compound & symmetry & system & theory & remark & result \\
\hline
LuZnGa5 & P4/mmm & - & r2SCAN+SOC & - & density of states within about 0.2 eV of the Fermi level 0.287 states/eV per atom \\
Au4Si & I-42m & -4.5% strain applied along the [110] axis & SG4 & - & density of states within about 0.2 eV of the Fermi level 0.130 states/eV per atom; uniaxial stress, positive in tension -3.491 GPa \\
hexagonal Pd2Ge & P-62m & +3% isotropic strain within the (0001) plane & HISS & - & calculated band gap 0.0 eV \\
Ca2CuZn3 & R-3m & - & rVV10 & - & density of states within about 0.2 eV of the Fermi level 0.568 states/eV per atom \\
SrZn5 & P6/mmm & - & HSE & doubtful & density of states within about 0.2 eV of the Fermi level 0.417 states/eV per atom \\
SrAlSi & P4/nmm & - & r²SCAN & - & resistivity times mean free path, ρλ (along c) 27.83 10⁻¹⁶ Ω m² \\
Hf3MoRu2 & P4/mmm & - & BLYP+SOC & doubtful: it includes the strain energy of another functional's geometry & formation energy -0.5 eV per atom \\
Tl2ZnGeS4 & I-42m & - & LDA & - & lowest optical phonon at the zone centre (negative if imaginary) 12.35 cm⁻¹ \\